SrSn2NiF8 (P2/m, no. 10), cell parameters taken from SrCo2NiF8
functional: HISS
calculated band gap: 3.02 eV